With hybrid DFT (HSE06), we obtain for the (101) face of VMo4Ge3 in I4/mcm, tetragonal (slab thickness = 6.5 Å) a calculated VBM–CBM gap of 0.00 eV.